{"formula": "NbWCo4", "sg": "P-6m2", "case": "+2.4% shear strain between [0001] and [1-100]", "xc": "SevenNet-l3i5 (machine-learned potential)", "strain-induced change in total energy [meV per atom]": 1.265, "stress in shear [GPa]": 1.372}
{"formula": "NbZrSi2O8", "sg": "I-4m2", "case": "+3.6% uniaxial strain along [001]", "xc": "PET-OMat-S (machine-learned potential)", "strain-induced change in total energy [meV per atom]": 14.53, "axial stress under uniaxial loading (tensile positive) [GPa]": 11.06}
{"formula": "ZrGe2SiO8", "sg": "C2", "case": "-3% biaxial strain in the (001) plane", "xc": "rigid-ion Morse (force field)", "strain-induced change in total energy [meV per atom]": 0.878, "mean biaxial stress (tension positive) [GPa]": -0.210}
{"formula": "In2AlGaO6", "sg": "R3", "case": "+1.6% biaxial strain in the (0001) plane", "xc": "DFT-PBEsol", "strain-induced change in total energy [meV per atom]": 6.777, "mean biaxial stress (tension positive) [GPa]": 6.170}
{"formula": "Ga5Al3N8", "sg": "P3m1", "case": "-1% uniaxial strain along [1-100]", "xc": "PET-MAD-S 1.6 (machine-learned potential)", "strain-induced change in total energy [meV per atom]": 1.001, "axial stress under uniaxial loading (tensile positive) [GPa]": -2.993}
{"formula": "ferroelectric orthorhombic hafnium dioxide", "case": "-1.5% biaxial strain in the (001) plane", "xc": "PET-OMAD-S (machine-learned potential)", "strain-induced change in total energy [meV per atom]": 7.500, "mean biaxial stress (tension positive) [GPa]": -7.493}
{"formula": "orthorhombic lanthanum titanium trioxide", "sg": "Pnma", "case": "+1.5% biaxial strain in the (001) plane", "xc": "DFT-PBEsol", "strain-induced change in total energy [meV per atom]": 3.966, "mean biaxial stress (tension positive) [GPa]": 3.704}
{"formula": "spinel cobalt rhodium oxide", "case": "+1% biaxial strain in the (001) plane", "xc": "MACE-MPA-0 (machine-learned potential)", "strain-induced change in total energy [meV per atom]": 1.205, "mean biaxial stress (tension positive) [GPa]": 1.736}
{"formula": "Fe2O3", "sg": "R-3c", "case": "+1.5% uniaxial strain along [1-100], other dimensions held", "xc": "CHGNet 0.3.0 (machine-learned potential)", "strain-induced change in total energy [meV per atom]": 1.513, "axial stress under uniaxial loading (tensile positive) [GPa]": 2.989}
{"formula": "wurtzite carborundum", "case": "+2% biaxial strain in the (11-20) plane", "xc": "DFT (LDA)", "strain-induced change in total energy [meV per atom]": 14.29, "mean biaxial stress (tension positive) [GPa]": 11.00}
{"formula": "titania", "sg": "P3221", "case": "-1.6% biaxial strain in the (0001) plane", "xc": "Buckingham (force field)", "strain-induced change in total energy [meV per atom]": 1.241, "mean biaxial stress (tension positive) [GPa]": -0.579}
{"formula": "Hf3Zr3Al6C10", "sg": "P3m1", "case": "+4.5% biaxial strain in the (11-20) plane, other dimensions held", "xc": "DFT-r2SCAN", "remark": "doubtful", "strain-induced change in total energy [meV per atom]": 69.50}
{"formula": "Sc3AlN4", "sg": "Pmmm", "case": "+1.5% biaxial strain in the (100) plane", "xc": "DFT-PBEsol", "strain-induced change in total energy [meV per atom]": 7.023, "mean biaxial stress (tension positive) [GPa]": 7.247}
{"formula": "InGa3As3Sb", "sg": "Cm", "case": "+1.5% uniaxial strain along [001]", "xc": "DFT-PBEsol", "strain-induced change in total energy [meV per atom]": 1.502, "axial stress under uniaxial loading (tensile positive) [GPa]": 1.319}
{"formula": "TiMoCN", "sg": "P3m1", "case": "-0.5% uniaxial strain along [1-100]", "xc": "CHGNet 0.3.0 (machine-learned potential)", "strain-induced change in total energy [meV per atom]": 0.158, "axial stress under uniaxial loading (tensile positive) [GPa]": -0.974}
{"formula": "Mn2SeSO8", "sg": "Amm2", "case": "+1% biaxial strain in the (001) plane", "xc": "CHGNet 0.3.0 (machine-learned potential)", "strain-induced change in total energy [meV per atom]": 0.692, "mean biaxial stress (tension positive) [GPa]": 0.827}
{"formula": "Ag3Cu3Sn2", "sg": "Pmm2", "case": "+0.75% shear strain between [010] and [100]", "xc": "PET-OMAD-S (machine-learned potential)", "strain-induced change in total energy [meV per atom]": 0.062, "stress in shear [GPa]": 0.180}
{"formula": "arsenic(III) telluride", "case": "2D sheet, +1.5% uniaxial strain along a shortest lattice vector", "xc": "PET-MAD-S 1.6+D3(BJ) (machine-learned potential)", "strain-induced change in total energy [meV per atom]": 0.900, "uniaxial stress (tension positive) [N/m]": 0.464}
{"formula": "MoSSe", "case": "sheet, -1% biaxial strain in its plane", "xc": "GFN1-xTB (tight binding)", "strain-induced change in total energy [meV per atom]": 2.008, "avg. in-plane σ2D (tension > 0) [N/m]": -1.036}
{"formula": "zinc-blende HgSe", "sg": "F-43m", "case": "-1.2% biaxial strain in the (111) plane", "xc": "DFT-r2SCAN", "strain-induced change in total energy [meV per atom]": 2.103, "mean biaxial stress (tension positive) [GPa]": -0.959}
{"formula": "Ga3AlN4", "sg": "Pm", "case": "+2.4% uniaxial strain along [010], other dimensions held", "xc": "PET-OMAD-S+D3(BJ) (machine-learned potential)", "strain-induced change in total energy [meV per atom]": 6.656, "axial stress under uniaxial loading (tensile positive) [GPa]": 7.940}
{"formula": "zincblende zinc(II) sulfide", "sg": "F-43m", "case": "+0.75% shear strain between [001] and [110]", "xc": "PET-MAD-S 1.6 (machine-learned potential)", "strain-induced change in total energy [meV per atom]": 0.149, "stress in shear [GPa]": 0.341}
{"formula": "β-Ge3N4", "sg": "P63/m", "case": "+3% uniaxial strain along [0001], other dimensions held", "xc": "SevenNet-l3i5+D3(BJ) (machine-learned potential)", "strain-induced change in total energy [meV per atom]": 12.22, "axial stress under uniaxial loading (tensile positive) [GPa]": 10.12}
{"formula": "In4As3P", "sg": "P-43m", "case": "+2.4% biaxial strain in the (001) plane, other dimensions held", "xc": "GFN1-xTB (tight binding)", "strain-induced change in total energy [meV per atom]": 11.18, "mean biaxial stress (tension positive) [GPa]": 2.554}